Computed values

Within DD-r2SCANH with spin-orbit coupling, Sn4SiS6 (Cc) is found to have a calculated E_gap of 1.83 eV. Within hybrid DFT (HSE06), Bi3InO6 (R-3) is found to have a calculated E_gap of 3.38 eV. HfZn2Ga (P4/mmm) was studied in DFT (r2SCAN), where its calculated E_gap equals 0.00 eV. C14 VBe2 (P6_3/mmc) was studied in DFT (r2SCAN), where its calculated E_gap equals 0.00 eV. Within r2SCAN+rVV10, ZrV2Te4 (C2/m) is found to have a calculated E_gap of 0.00 eV. Within hybrid DFT (HSE06), Zn3CrO6 (P-1) is found to have a calculated E_gap of 2.37 eV. Within DFT (r2SCAN), Ca8Fe3N8 (C2/m) is found to have a calculated E_gap of 0.00 eV. ordered InSb0.5P0.5 (R3m) was studied in hybrid DFT (HSE06), where its calculated E_gap equals 0.00 eV.